* Mo GB diffusion in bcc W (along the Σ3(112)[1$\bar{1}$0] STGB): GGA-PBEsol (remark: the same calculation in r2SCAN missed its lab check) energy penalty for substitutional occupancy by Mo relative to its most stable state there 0.00 eV, energy of substitutional Mo paired with an W-site vacancy, relative to the lowest-energy Mo state there 3.05 eV
* h-BN, oxygen substituting for nitrogen neighboring a vacant boron site, at the measured lattice, charge 0, spin 1, about C2v symmetry, nucleus: B with 3 N at 1.44 to 1.45 Å, 3.7 Å from the atom with the most spin, mean of 2 alike, the lower in isotropic coupling's size of 2 such: HSE06 hybrid DFT (remark: in a test radical the isotropic part was over 25% off the all-electron value) boron-11 hyperfine tensor eigenvalue closest to zero 3.74 MHz, principal ¹¹B hyperfine coupling constant with the second-largest absolute value 3.90 MHz, boron-11 HFC principal value (largest in magnitude) 6.08 MHz, core polarisation term of the ¹¹B isotropic HFCC -0.30 MHz
* rutile TiO2 (P42/mnm), interstitial H next to interstitial H, charge 0, spin 1, about C1 symmetry, nucleus: Ti with 6 O at 1.99 to 2.04 Å, 7.49 Å from the atom with the most spin: HSE06 hybrid DFT (remark: not checked against measurements) ⁴⁷Ti quadrupolar coupling constant 30.5 MHz, electric field gradient asymmetry parameter 0.10
* ZrSiO4 (I41/amd), P on Si's site, net spin 0 μB at charge +1 and 1 μB at charge 0: r2SCAN meta-GGA (remark: one charge is never the lowest (negative U)) ΔQ (+1/0) 0.45 amu^½ Å, maximum atomic displacement between charge states +1 and 0 0.02 Å
* tetragonal SiO$_2$ (P4$_1$2$_1$2, tetragonal), α-cristobalite structure, in tension along [001], other stresses relaxed: r2SCAN meta-GGA (remark: past the peak, where the crystal may have given way; past the first instability in r2SCAN) true stress at 52.5% elongation 58.0 GPa
* fluorinated α-Al2O3(0001), with 10.2 F per nm², top Al atom (originally bonded to 3 F and 3 O) carrying 1 CH3COO (the surface has 1 F fewer), in a rebuilt form of the surface, 1.37 nm² cell: r²SCAN+rVV10 (remark: the surface has many rebuilt forms, and lower ones may exist) QTAIM charge of the Al atom 2.62 e, total ligand charge by Bader partitioning -0.83 e, outward shift of the Al atom 0.07 Å, shortest Al–surface bond length 1.76 Å, N$_b$(Al–surface), remaining 5
* short-circuited TiN(111)/ZrO$_2$(001)/TiN(111) capacitor with a polar Pca2_1 film and Ti-terminated electrodes, 8 cation planes thick, rock-salt TiN strained to fit the film, abrupt single-domain model, polarization counted from cubic fluorite, with 1/2 N added for each outermost cation at its top interface, polarized away from the top interface: RPBE on r²SCAN+rVV10 geometries (remark: the same calculation in HSE06 missed its lab check; a band edge is near the Fermi level in r2SCAN+rVV10, so carriers may spill into the film; electrons in the film probably pin an interface's barrier) electron injection barrier at the electrode from which the polarization points away 0.82 eV, electron Schottky barrier height with polarization pointing toward the interface 0.22 eV, hole Schottky barrier height with polarization pointing away from the interface 3.14 eV, p-type SBH (polarization into the interface) 3.74 eV
* molybdenum sulfide MoS$_2$, knocked-on sulfur atom, 2H polytype, bonded to 3 Mo, 150-atom cell at 0 K, at r2SCAN+rVV10's lattice, kicked along [0.8 -1 0.2 -0.14], 60° from pointing at a bonded neighbour, on a line that passes 1.4 Å from the S atom 2.8 Å ahead, one trajectory after a recoil of 13.1 eV: r²SCAN molecular dynamics distance of the primary knock-on atom (PKA) from its initial position at 3.82 fs 0.34 Å, distance of the primary knock-on atom (PKA) from its initial position at 5.12 fs 0.45 Å, distance of the primary knock-on atom (PKA) from its initial position at 7.79 fs 0.67 Å, distance of the primary knock-on atom (PKA) from its initial position at 12.08 fs 1.00 Å, distance of the primary knock-on atom (PKA) from its initial position at 18.51 fs 1.44 Å, distance of the primary knock-on atom (PKA) from its initial position at 27.61 fs 1.99 Å
* monoclinic Al$_7$BN$_8$ (Cm, monoclinic), lead substituting for boron, an ordered alloy: HSE06 hybrid DFT nearest-neighbour distance d$_{NN}$ of Pb (neighbour: N), charge +1 2.12 Å, displacement of Pb from the lattice site in charge state +1 0.08 Å, nearest-neighbour distance d$_{NN}$ of Pb (neighbour: N), charge 0 2.24 Å, displacement of Pb from the lattice site in charge state 0 0.09 Å, nearest-neighbour distance d$_{NN}$ of Pb (neighbour: N), charge -1 2.33 Å, displacement of Pb from the lattice site in charge state -1 0.12 Å
* bare GaN (10$\bar{1}$0) substrate, Si atom (in Cl3Si; bonded to 3 Cl, and to N of the surface) of reacted SiCl4 (split into Cl3Si (on Ga and N) and Cl (on Ga)), coverage 1.01 per nm²: r²SCAN on r²SCAN+rVV10 geometries (remark: other products may be lower) atoms-in-molecules (AIM) charge on Si in the ground state 2.91 e, QTAIM charge of Si in the presence of the core hole, including the hole's charge 2.42 e, screening electrons gained by the adsorbate with the core hole (Bader count, which overstates charge transfer) 0.46
* Mg/Hf co-substituted Al$_{0.75}$Sc$_{0.25}$N in the layered hexagonal phase, kept flat, with cation-site fractions of 4.17% and 4.17%, respectively, stress-free, one quasi-random Al32Sc12Hf2Mg2N48 cell: HSE06 on r²SCAN+rVV10 geometries (remark: this method missed its lab check) calculated band gap (counting any defect levels) 2.95 eV
* V_Al near the Si$_3$N$_4$/Al$_{0.25}$Ga$_{0.75}$N interface on the polar faces of Al$_{0.25}$Ga$_{0.75}$N, 3.9 Å into the Al0.25Ga0.75N from interface 2, the N face, (000-1), of Al0.25Ga0.75N against Si3N4, at a site bonded to 4 N, Fermi level at the VBM of Al0.25Ga0.75N, against fcc Al: r2SCAN meta-GGA (remark: one site in one model; not checked against measurements) formation energy (q = +1) 8.54 eV, formation energy (q = 0) 9.11 eV, formation energy (q = -1) 10.23 eV